First-principles data

## CdMg4S3Se2 (space group R3m)
DFT (LDA) results
formation energy from the elements: -1.26 eV per atom

## NiAl2 (space group Fm-3m)
DFT-r2SCAN results
formation energy from the elements: -0.46 eV per atom